First-principles data

| formula | symmetry | case | method | remark | surface energy [J/m2] |
|---|---|---|---|---|---|
| CsAcTe2 | Fm-3m, cubic | (211) surface plane | r2SCAN+rVV10 | - | 0.35 |
| WB4 | P63/mmc | (10-11) surface | DFT-r2SCAN | - | 3.05 |
| CdZnO2 | I-42d | (102) surface | r2SCAN+rVV10 | - | 1.19 |
| CsCl-type NiBe | - | (100) surface plane, no spin | DFT-PBE | - | 2.58 |
| Hf2TiRe | Fm-3m, cubic | (110) surface plane | r2SCAN+rVV10 | - | 2.36 |
| orthorhombic perovskite NaPaO3 | - | (010) surface plane | r2SCAN+rVV10 | - | 1.28 |
| CaRuSi | P4/nmm | (001) surface | DFT-r2SCAN | - | 0.45 |
| CaPt3B | Pm-3m, cubic | (211) surface plane | r2SCAN+rVV10 | - | 1.27 |
| K2CaRuH6 | Fm-3m, cubic | (111) surface plane | r2SCAN+rVV10 | - | 0.70 |
| inverse perovskite La3InN | - | (111) surface plane | DFT-PBE | - | 0.97 |
| TaIr | P4/mmm | (111) surface | DFT-PBE | - | 2.81 |
| CsPdTe | P21/c, monoclinic | (100) surface plane | r2SCAN+rVV10 | - | 0.25 |
| Ba2PdBi | Fm-3m, cubic | (331) surface plane | DFT-r2SCAN | perhaps lowered by a distortion | 0.28 |
| BaIr2Sn2 | P4/nmm, tetragonal | (100) surface plane | DFT-PBE | - | 0.79 |
| CsTaNbS4 | Pmm2, orthorhombic | (010) surface plane, another cut | DFT-r2SCAN | - | 0.61 |
| PbInCl7 | C2/m, monoclinic | (001) surface plane | r2SCAN+rVV10 | - | 0.09 |
| CeMgNi4 | F-43m, cubic | (100) surface plane, no spin | r2SCAN+rVV10 | - | 1.92 |
| RaBeSe2 | C2/m, monoclinic | (001) surface plane | r2SCAN+rVV10 | - | 0.43 |
| MgPt2Si | P63/mmc | (10-12) surface, another cut | DFT-r2SCAN | - | 1.45 |
| full-Heusler YPd2Sn | - | (110) surface plane | DFT-r2SCAN | - | 1.05 |
| Ca5Au3 | I4/mcm, tetragonal | (112) surface plane | DFT-PBE | - | 0.59 |
| Mo3N2S6 | Amm2, orthorhombic | (100) surface plane, another cut | r2SCAN+D4 | - | 0.04 |
| Cs3SrSnCl7 | I4mm | (001) surface, another cut | r2SCAN+rVV10 | - | 0.17 |
| TaON | P21, monoclinic | (001) surface plane | DFT-r2SCAN | - | 1.64 |
| PtCu | Pm-3m, cubic | (110) surface plane | DFT-r2SCAN | - | 1.78 |
| Zr3Nb2Si3B | P63/mcm, hexagonal | (10-10) surface plane | DFT-r2SCAN | - | 2.06 |
| PtSi51 | P1, triclinic | (-111) surface plane | DFT-r2SCAN | - | 1.60 |
| PtSiS | P213 | (201) surface | DFT-r2SCAN | may be polar | 1.57 |
| ThAuSi | P-6m2, hexagonal | (20-21) surface plane | DFT-PBE | - | 1.38 |
| Cs2PbO2 | P21/c, monoclinic | (110) surface plane | r2SCAN+rVV10 | - | 0.36 |
| YTaON2 | Cc | (211) surface | DFT-r2SCAN | - | 1.77 |
| MgZnO2 | P3m1, trigonal | (11-20) surface plane | DFT-r2SCAN | - | 1.35 |